First-principles data

1. ThCdAsN (R-3m): r2SCAN meta-GGA valence-band hole effective mass within the ab plane 0.47 mₑ, effective mass of holes in the c direction 1.3 mₑ
2. PbHg2O4 (C2/m): r2SCAN meta-GGA hole effective mass at 20° from [10−1] 1.1 mₑ, hole effective mass along [010] 2.0 mₑ, hole effective mass at 26° from [101] 4.0 mₑ
3. TiAt2 (P-3m1): r²SCAN+rVV10 valence-band hole effective mass within the ab plane 2.9 mₑ, effective mass of holes in the c direction 8.2 mₑ
4. C19H9F6O3P (R-3c): r²SCAN+rVV10 valence-band hole effective mass within the ab plane 2.6 mₑ, effective mass of holes in the c direction 5.0 mₑ